In₂Al₂AsP₃ [P3m1] by GFN1-xTB (tight binding) (remark: without LO-TO splitting) -> maximum zone-center phonon frequency (no LO-TO splitting) 392 cm-1
Ru₂Si [Fm3̄m], at p = 12 GPa by optB88-vdW (remark: without LO-TO splitting) -> maximum zone-center phonon frequency (no LO-TO splitting) 414 cm-1
Cd5S4Se [R3m] by B3LYP (remark: without LO-TO splitting) -> maximum zone-center phonon frequency (no LO-TO splitting) 283 cm-1
Ca2AuAs [Fm-3m] by DFT-PBEsol (remark: without LO-TO splitting) -> maximum zone-center phonon frequency (no LO-TO splitting) 195 cm-1
Al₃Ge [Pm3̄m] by vdW-DF2 (remark: without LO-TO splitting) -> maximum zone-center phonon frequency (no LO-TO splitting) 209 cm-1
Sn₂HfSiO₈ [C2/m] by DFT-r2SCAN (remark: without LO-TO splitting) -> maximum zone-center phonon frequency (no LO-TO splitting) 809 cm-1
Nb2MoIr [Fm-3m] by DFT-PBEsol (remark: without LO-TO splitting) -> maximum zone-center phonon frequency (no LO-TO splitting) 215 cm-1
GeSbAs2 [Cm] by DFT-PBEsol (remark: without LO-TO splitting) -> maximum zone-center phonon frequency (no LO-TO splitting) 204 cm-1